Calculated properties

formula; case; method; remark; result
reaction Ni(tmeda)Cl2* → Ni(CH3N(CH2)CH2CH2N(CH3)CH3)Cl2* + H* on Ni/Si-terminated NiSi(111); tmeda: tetramethylethylenediamine; RPBE//rev-vdW-DF2; "this method puts whole depositions too far uphill; may be bound too weakly, as this method favours another spin"; energy of reaction with all species adsorbed separately -1.27 eV
dissociation step *SiCl₃CH₃ → *CH₃ + *SiCl₃ on the (110) facet of Mo; -; RPBE//rev-vdW-DF2; not checked against measurements; energy of reaction with all species adsorbed separately -1.24 eV
the reaction Ir(CH2CHCH2)* + O* → Ir(CH2CCH2)* + OH* on Ir(211); -; r2SCAN+rVV10//rev-vdW-DF2; this method puts whole depositions too far uphill; energy of reaction with all species adsorbed separately 0.06 eV
bare TiN(100); "reaction APTES → C9H22NO3Si* + H* (by C-H scission, with the H going to the surface's N; APTES = (3-aminopropyl)triethoxysilane), 1.16 nm² cell"; RPBE//r2SCAN+rVV10; not checked against measurements; reaction energy from the separated reactants to the adsorbed products 1.96 eV
organosilica glass (SiCOH) with Si:CH3 = 3:2 (model composition Si₂₇C₁₈O₄₅H₅₄); reaction Si-O + H2O → Si-OH + H-O of one molecule with one Si-O bond, at one 1.63 Å bond picked as typical, with the attacked Si bonded to 3 O and 1 C, and the leaving O to 2 Si at an angle of 145° to the bond; r2SCAN+rVV10; "this method missed its lab check on reaction energies; the glass is a bond-switching model"; reaction energy relative to the gas-phase molecule and the pristine glass (negative = exothermic) -0.07 eV
the reaction AlHI2* → AlI2* + H* on Al/Ni-terminated NiAl(110); -; RPBE//rev-vdW-DF2; this method puts whole depositions too far uphill; energy of reaction with all species adsorbed separately -0.14 eV
conversion of surface-bound cyclo[C(C)CHCHC(CC)CHCH] to cyclo[C(C)CCHC(CC)CHCH] by O adatoms, with OH* as co-product, on Ru(0001); -; RPBE//rev-vdW-DF2; not checked against measurements; energy of reaction with all species adsorbed separately 1.16 eV
elementary step CHCHCO* + * → CCHCO* + H* on Co(0001); -; rev-vdW-DF2; not checked against measurements; energy of reaction with all species adsorbed separately 0.02 eV
dissociation step *CHCO → *CH + *CO on the (110) facet of W; -; optB88-vdW//rev-vdW-DF2; not checked against measurements; energy of reaction with all species adsorbed separately -0.31 eV
amorphous Al₂O₃ with 7.2 OH/nm²; reaction OH* + PhSH → SPh* + H2O (PhSH = benzenethiol), 1.11 nm² cell; rev-vdW-DF2//r2SCAN+rVV10; "not checked against measurements; one patch of a glass that a learned potential made; the slab has a lower form"; "reaction energy from the separated reactants to the adsorbed products -0.35 eV; ΔEr for non-interacting reactants going to non-interacting products 0.04 eV; energy of the separated products relative to the separated reactants, with surface annealing -0.05 eV; desorption energy E_des of the gas-phase product 0.39 eV"
hydroxylated monoclinic HfO2(-111), with 2.3 terminal OH, 2.3 bridging OH and 2.3 H2O per nm²; reaction O-H* + SiMe3(NMe2) → O-SiMe3* + HNMe2 (first ligand exchange), 1.31 nm² cell; rev-vdW-DF2//r2SCAN+rVV10; "not checked against measurements; the by-product is still bonded"; net energy change for adsorption plus surface reaction, starting from separated reactants and excluding product desorption -0.23 eV
Al(CH₃CH(CH₂)CH₃)2Cl* → Al(CH₃CH(CH₂)CH₃)Cl* + CH₃CH(CH₂)CH₃* on the Al-terminated Al₃Ta(110) surface; -; r2SCAN+rVV10//rev-vdW-DF2; "this method puts whole depositions too far uphill; a pose with a barely broken bond is lower"; energy of reaction with all species adsorbed separately 0.24 eV
reaction AlF* + H* → Al* + HF* on Al-terminated γ-TiAl(110); -; optB88-vdW//rev-vdW-DF2; this method puts whole depositions too far uphill; energy of reaction with all species adsorbed separately 2.65 eV
reaction Al(N(CH3)2)2(acac)* → Al(N(CH3)2)(acac)* + N(CH3)2* on Al-terminated RuAl(100); acac: acetylacetonate; optB88-vdW//rev-vdW-DF2; this method puts whole depositions too far uphill; energy of reaction with all species adsorbed separately 0.04 eV
amorphous SiO2 with 4.1 OH per nm²; "reaction [C2H3O2]* + AlMe3 → Me* + [C2H3O2]AlMe2 (AlMe3 = trimethylaluminium) at a full inhibitor layer of acetic acid (bound by AcOH + OH* → C2H3O2* + H2O; 3.4 per nm²), 1.45 nm² cell"; ωB97M-V//r2SCAN+rVV10; "not checked against measurements; one patch of a glass that a learned potential made; the slab has a lower form"; "reaction energy from the separated reactants to the adsorbed products -1.94 eV; ΔEr for non-interacting reactants going to non-interacting products -1.15 eV"
reaction SiH₂SiH₂* → 2 SiH₂* on Si-terminated tetragonal MoSi₂(112); -; r2SCAN+rVV10//rev-vdW-DF2; not checked against measurements; energy of reaction with all species adsorbed separately -0.28 eV
CH₃NC* → CH₂NC* + H* step on ruthenium/silicon-terminated CsCl-type RuSi(110); -; optB88-vdW//rev-vdW-DF2; not checked against measurements; energy of reaction with all species adsorbed separately 0.86 eV
Ge(100)-(2×1), with one Cl on each dimer atom; "etch step (*Ge)GeCl3 → *GeCl + GeCl2(g) (GeCl2 leaving; once the site has reacted with 2 HCl), 1.28 nm² cell"; r2SCAN+rVV10; "this method missed its lab check on desorption; includes the strain of a crowded layer"; "ΔEr for forming the separated products 0.66 eV; desorption energy of the product molecule 0.43 eV"
splitting of Al(C₂H₅)₃* into Al(C₂H₅)₂* + C₂H₅* on the mixed aluminum/rhodium-terminated RhAl(110) surface; -; optB88-vdW//rev-vdW-DF2; this method puts whole depositions too far uphill; energy of reaction with all species adsorbed separately -0.06 eV
reaction Al(acac)I2* → AlI2* + acac* on Al-terminated θ-CuAl2(001); acac: acetylacetonate; r2SCAN+rVV10//rev-vdW-DF2; "this method puts whole depositions too far uphill; an adsorbate has partly split; the surface itself rearranges"; energy of reaction with all species adsorbed separately 0.14 eV
hydrogenated silicon nitride glass (SiN:H, H atomic fraction 20%) represented by Si₄₄N₆₂H₂₆; reaction Si-N + H2S → Si-SH + H-N of one molecule with one Si-N bond, at one 1.75 Å bond picked as typical, with the attacked Si bonded to 4 N, and the leaving N to 3 Si at angles of 112° and 124° to the bond; rev-vdW-DF2 on r2SCAN+rVV10 geometries; "the same calculation in r2SCAN+rVV10 missed its lab check on reaction energies; the glass is a bond-switching model; other bonds change too; the attacked bond doesn't fully break"; reaction energy relative to the gas-phase molecule and the pristine glass (negative = exothermic) 5.14 eV
reaction Co(Me-amd)* → Co(CH3NC(CH3)NCH2)* + H* on Co/Si-terminated CoSi(100); Me-amd: N,N'-dimethylacetamidinate; rev-vdW-DF2; this method puts whole depositions too far uphill; energy of reaction with all species adsorbed separately 0.53 eV
clean (001) surface of C54-type TiSi₂; "reaction [C6H6N]* + MoO2Cl2 → Cl* + [C6H6N]MoO2Cl* at a full inhibitor layer of aniline (bound by aniline → C6H6N* + H*; 4.5 per nm²), 1.57 nm² cell"; r2SCAN+rVV10; "not checked against measurements; the slab has a lower form"; "reaction energy from the separated reactants to the adsorbed products -1.78 eV; ΔEr for non-interacting reactants going to non-interacting products 1.43 eV"
ligand dissociation step Al(L)I* → AlI* + L* (L = N,N'-dimethylacetamidinate) on the Al/Co-terminated CoAl(110) slab; Me-amd: N,N'-dimethylacetamidinate; r2SCAN+rVV10//rev-vdW-DF2; "this method puts whole depositions too far uphill; a bond is so stretched that an adsorbate may be little more than its pieces; the slab's lower magnetic state isn't used"; energy of reaction with all species adsorbed separately 0.69 eV
hydroxylated m-ZrO₂(1̄11) with 4.5 bridging OH/nm²; reaction butanal → C4H7O* + H* (as an enolate), 1.33 nm² cell; HSE06-D3(BJ)//r2SCAN+rVV10; not checked against measurements; reaction energy from the separated reactants to the adsorbed products -1.06 eV
amorphous Si3N4; reaction Si-N + HCl → Si-Cl + H-N of one molecule with one Si-N bond, at one 1.65 Å bond picked for a low transition state, with the attacked Si bonded to 4 N, and the leaving N to 3 Si at angles of 118° and 132° to the bond; r2SCAN+rVV10; "this method missed its lab check on reaction energies; a learned potential made the glass; the molecule falls apart with no barrier; the attacked bond doesn't fully break"; reaction energy relative to the gas-phase molecule and the pristine glass (negative = exothermic) -0.06 eV
the reaction Rh(CH2CHCHCH2)* + O* → Rh(CH2CHCCH2)* + OH* on Rh(211); -; r2SCAN+rVV10//rev-vdW-DF2; "this method puts whole depositions too far uphill; the slab's lower magnetic state isn't used"; energy of reaction with all species adsorbed separately -0.05 eV
*Mo(NH₂)I₂ + *H → *Mo(NH₂)I + *HI over Mo/N-terminated β-phase Mo₂N(001); -; rev-vdW-DF2; "this method puts whole depositions too far uphill; the program warned about an electronic state"; energy of reaction with all species adsorbed separately 1.87 eV
adsorbate-free ZrN(100); etch step NF3(g) → 3 F (each on 1 Zr) + N (on 1 N and 2 Zr) (NF3 breaking its N-F bond), 1.36 nm² cell; rev-vdW-DF2//r2SCAN+rVV10; not checked against measurements; reaction energy from the separated reactants to the product -11.94 eV
MoO₂Br₂(a) → MoO₂Br(a) + Br(a) on the Si-terminated (110) face of Mo₃Si; -; optB88-vdW//rev-vdW-DF2; this method puts whole depositions too far uphill; energy of reaction with all species adsorbed separately 0.06 eV
OH-terminated a-WO₃ (4.1 OH/nm²) as a model for tungsten native oxide; reaction O-H* + MoOCl4 → O-MoCl4(OH)*, 1.46 nm² cell; rev-vdW-DF2//r2SCAN+rVV10; "not checked against measurements; one patch of a glass that a learned potential made; other bonds change too"; reaction energy from the separated reactants to the adsorbed products -0.21 eV
ligand-loss step on Al/Ir-terminated IrAl(110) (Ir(CH₃CH(CH₂)CH₃)(CO)₃* → Ir(CO)₃* + CH₃CH(CH₂)CH₃*); -; optB88-vdW//rev-vdW-DF2; this method puts whole depositions too far uphill; energy of reaction with all species adsorbed separately -0.10 eV